- F-Si(100) surface (2×1, 1 F on each dimer atom), etch step (*Ge)2(*SiF)SiF + HF(g) → (*Ge)(*SiF)SiF2 + *GeH (HF breaking the Si-Ge back bond; Ge in place of two of the site's Si neighbours), computational cell spanning 1.18 nm² in the surface plane: RPBE//r2SCAN+rVV10 (remark: not checked against measurements) adsorption energy before reaction (negative if bound) 0.00 eV, reaction energy (from the separated reactants to the product) -0.15 eV
- α-cristobalite SiO$_2$(101) surface with 4.9 single silanols/nm², etch step (*O)3SiF + CH3F(g) → (*O)2SiF2 + *OCH3 (CH3F breaking the Si-O back bond), computational cell spanning 1.63 nm² in the surface plane: RPBE//r2SCAN+rVV10 (remark: not checked against measurements) adsorption energy before reaction (negative if bound) -0.06 eV, reaction energy (from the separated reactants to the product) 1.04 eV
- Si(110) surface with all other surface sites capped by H, reaction SiHCl3(g) → SiHCl2* + Cl* (dissociative adsorption; SiHCl2 goes to the Ge atom and Cl to the Si atom) at two bonded surface atoms (bare Si and bare Ge), cell cross-section 1.25 nm² parallel to the surface: HSE06-D3(BJ)//r2SCAN+rVV10 with a CCSD(T) cluster correction (remark: not checked against measurements) adsorption energy before reaction (negative if bound) -0.44 eV, reaction energy (from the separated reactants to the product) -2.25 eV
- clean Ge(001)-2×1, reaction AsH3(g) → AsH2* + H* (dissociative adsorption) at the two atoms of one dimer (bare Ge and bare Ge), 2.56 nm² cell: rev-vdW-DF2//r2SCAN+rVV10 (remark: not checked against measurements) adsorption energy before reaction (negative if bound) -0.62 eV, reaction energy (from the separated reactants to the product) -1.39 eV
- clean rutile TiO$_2$(110) surface, etch step CH3F(g) → CH3 (on 1 O) + F (on 1 Ti) (CH3F breaking its C-F bond), simulation cell with a 1.15 nm² cross-section parallel to the surface: r2SCAN+rVV10 (remark: not checked against measurements; sensitive to the slab's thickness) adsorption energy before reaction (negative if bound) -0.77 eV, reaction energy (from the separated reactants to the product) -1.83 eV
- β-phase Si$_3$N$_4$(0001) with surface group densities of 6.0 nm⁻² (NH$_2$) and 6.0 nm⁻² (NH), reaction N-WF5* + NH3 → N-WF4(NH2)* + HF (co-reactant's ligand exchange; following N-H* + WF6 → N-WF5* + HF; the grafted W is bonded to one N of the surface; one surface proton has also moved), cell cross-section 1.50 nm² parallel to the surface: rev-vdW-DF2//r2SCAN+rVV10 (remark: not checked against measurements) adsorption energy before reaction (negative if bound) -0.38 eV, reaction energy (from the separated reactants to the separated products) 0.65 eV, reaction energy (from the separated reactants to the separated products, at the best site found) 0.64 eV, reaction energy (from the separated reactants to the adsorbed products, before desorption) 0.12 eV, desorption energy of the gaseous product 0.53 eV